Simulation summary

Nb2O5 glass, reaction Nb-O + NH3 → Nb-NH2 + H-O of one molecule with one Nb-O bond, a single typical 2.01 Å bond between the attacked Nb (bound to 5 O) and the leaving O (bound to 3 Nb, angles to the bond 105° and 124°) by transition-state theory on r2SCAN+rVV10 (remark: not checked against measurements; a learned potential made the glass; other bonds change too; may be several orders of magnitude too high; the search is unsure in glasses with a metal; rough, as the saddle's unstable mode wasn't resolved; no tunnelling or back reaction) → log10 of the number of reactions per bond per second at 25 °C when equilibrated with the gas at 1 bar -25.7
a-Si:H with C_H = 10 at.% (simulation cell: H12Si108), reaction Si-H + NH3 → Si-NH2 + H2 of one molecule with one Si-H bond, single Si–H bond (1.5 Å) chosen for a low TS energy, attacked Si with neighbours H at 1.50, Si at 2.32, Si at 2.36, Si at 2.37 Å, leaving H with 1 Si neighbours by transition-state theory on r2SCAN+rVV10 (remark: not checked against measurements; a learned potential made the glass; some cells of the glass have a lower form; may be several orders of magnitude too high; the highest of 2 saddles; no tunnelling or back reaction) → log10 of the number of reactions per bond per second at 25 °C when equilibrated with the gas at 1 bar -6.8
InGaZnO4 glass, reaction Ga-O + CH3OH → Ga-OCH3 + H-O of one molecule with one Ga-O bond, for cleavage of one 1.84 Å bond selected for a low transition-state energy, where the attacked Ga has 4 O neighbors and the departing O has 3 Ga neighbors, with angles of 114° and 152° to the bond at that O by transition-state theory on r2SCAN+rVV10 (remark: not checked against measurements; a learned potential made the glass; other bonds change too; may be several orders of magnitude too high; the search is unsure in glasses with a metal; the attacked bond doesn't fully break; a higher saddle may lie on the way; no tunnelling or back reaction) → log10 of the number of reactions per bond per second at 25 °C when equilibrated with the gas at 1 bar -11.1
Hf2Si2O5N2 glass, reaction Si-O + NH3 → Si-NH2 + H-O of one molecule with one Si-O bond, at one representative 1.65 Å bond, attacked Si coordinated to 2 O and 2 N, leaving O coordinated to 1 Si and 2 Hf at 85° and 133° to that bond by transition-state theory on r2SCAN+rVV10 (remark: not checked against measurements; a learned potential made the glass; other bonds change too; may be several orders of magnitude too high; the search is unsure in glasses with a metal; the highest of 2 saddles; includes a lasting rearrangement of the glass; a higher saddle may lie on the way; no tunnelling or back reaction) → log10 of the number of reactions per bond per second at 25 °C when equilibrated with the gas at 1 bar -46.4
amorphous Si28B6P4O75 (BPSG, 3 B : 2 P : 14 Si), reaction Si-O + CH3OH → Si-OCH3 + H-O of one molecule with one Si-O bond, at one 1.66 Å bond selected for a low transition-state energy, attacked Si coordinated by 4 O, leaving O by 1 P and 1 Si, Si–O–P angle 123° by transition-state theory on r2SCAN+rVV10 (remark: not checked against measurements; the glass is a bond-switching model; other bonds change too; rough, as the saddle's unstable mode wasn't resolved; includes a lasting rearrangement of the glass; a higher saddle may lie on the way; no tunnelling or back reaction) → log10 of the number of reactions per bond per second at 400 °C when equilibrated with the gas at 1 bar 3.0, log10 of the number of reactions per bond per second at 900 °C when equilibrated with the gas at 1 bar 3.5